Computed values

Calculations on NH₃(a) + F(a) → NH₂(a) + HF(a) on Al₃Ti(110) (Al-terminated) with RPBE//rev-vdW-DF2 (remark: not checked against measurements) yield a ΔE of reaction with adsorbates at infinite separation of 0.93 eV.
Calculations on the etch step (*Si)SiCl3 + *Si-Cl → *Si-*Si + SiCl4(g), where the two that stay were already bonded before the step (SiCl4 leaving, with a neighbour's Cl; once the site has reacted with 2 HCl) on Si(111), with one Cl on each top Si atom (1.15 nm² cell) with HSE06-D3(BJ)//r2SCAN+rVV10 with a ωB97M-V cluster correction (remark: not checked against measurements; includes the strain of a crowded layer) yield a reaction energy with the products still adsorbed of -0.59 eV.